Calculated properties

compound, space group, case, theory, remark, result
tetragonal TaVSi4, P4/nmm, periodic 2/2 multilayer, r2SCAN, -, density of states within about 0.4 eV of the Fermi level 0.340 states/eV per atom
tetragonal ScZr3P2, I4mm, -, HSE06, -, density of states within about 0.4 eV of the Fermi level 0.492 states/eV per atom
tetragonal MnFeAl4, P4/mmm, -, r2SCAN, -, density of states within about 0.4 eV of the Fermi level 0.282 states/eV per atom; spin polarisation near the Fermi level -41.09 %; largest spin moment on one atom 2.935 μB
LaPdGa2Ge, Imm2, -, SCAN, -, density of states within about 0.4 eV of the Fermi level 0.257 states/eV per atom
monoclinic CaCuAuSn2, P2/c, periodic 2/2 multilayer, optB88-vdW, -, density of states within about 0.4 eV of the Fermi level 0.389 states/eV per atom
tetragonal IrCd2Sn2, P4/nbm, periodic 2/2 multilayer, r2SCAN, -, density of states within about 0.4 eV of the Fermi level 0.479 states/eV per atom
HfTiCo2B6, Amm2, 1 + 1 superlattice, HSE06, -, density of states within about 0.4 eV of the Fermi level 0.126 states/eV per atom
TiN, P-62m, -, vdW-DF3-opt2, -, density of states within about 0.4 eV of the Fermi level 0.679 states/eV per atom
monoclinic ordered ZrCuSi0.5Ge0.5P, P21/m, periodic 2/2 multilayer, PBEsol, -, density of states within about 0.4 eV of the Fermi level 0.197 states/eV per atom
orthorhombic Ca4Pt4AlCd, Pmmm, periodic 1/1 multilayer, r2SCAN, -, density of states within about 0.4 eV of the Fermi level 0.373 states/eV per atom
tetragonal Ta4V2FeRu, P4/mmm, periodic 1/1 multilayer, r2SCAN, -, density of states within about 0.4 eV of the Fermi level 0.685 states/eV per atom; spin polarisation near the Fermi level 7.10 %; largest spin moment on one atom 1.491 μB
ZrTaSiGe3, Pmm2, 1 + 1 superlattice, WC, -, density of states within about 0.4 eV of the Fermi level 0.541 states/eV per atom
tetragonal MnFeNi4Ga2, P4/mmm, -, mBEEF, -, density of states within about 0.4 eV of the Fermi level 0.424 states/eV per atom; spin polarisation near the Fermi level -17.82 %; largest spin moment on one atom 3.669 μB
rhombohedral TaWRu4In2, R-3m, periodic 2/2 multilayer, PBEsol, -, density of states within about 0.4 eV of the Fermi level 0.797 states/eV per atom
orthorhombic VMnCr, Cmme, periodic 2/2 multilayer, PBEsol, -, density of states within about 0.4 eV of the Fermi level 0.908 states/eV per atom
orthorhombic ZrTaCo, Fmmm, -, LDA, -, density of states within about 0.4 eV of the Fermi level 1.056 states/eV per atom
tetragonal AgCu2InBi2, P-4m2, -, SCAN, -, density of states within about 0.4 eV of the Fermi level 0.356 states/eV per atom
hexagonal HfTi6In, P-6m2, -, PBEsol, -, density of states within about 0.4 eV of the Fermi level 1.216 states/eV per atom
tetragonal ordered RuCoCuAl0.5Ga0.5, P4mm, periodic 2/2 multilayer, PBEsol, -, density of states within about 0.4 eV of the Fermi level 1.098 states/eV per atom; spin polarisation near the Fermi level -33.64 %; largest spin moment on one atom 1.077 μB
orthorhombic ordered Hf1.5Zr1.5Ru2Ir, Pmma, periodic 2/2 multilayer, r2SCAN, -, density of states within about 0.4 eV of the Fermi level 0.477 states/eV per atom
tetragonal Ti2MoCo, P4/mmm, -, HSEsol, -, density of states within about 0.4 eV of the Fermi level 0.631 states/eV per atom; spin polarisation near the Fermi level -0.62 %; largest spin moment on one atom 1.508 μB
orthorhombic RuBC, Pmm2, periodic 1/1 multilayer, rVV10, -, density of states within about 0.4 eV of the Fermi level 0.729 states/eV per atom
orthorhombic ZrCr2Se, Cmcm, -, PBEsol, not the ground state; doubtful, density of states within about 0.4 eV of the Fermi level 0.895 states/eV per atom
rhombohedral TiGaRuIr, R-3m, periodic 4/4 multilayer, vdW-DF2, -, density of states within about 0.4 eV of the Fermi level 0.413 states/eV per atom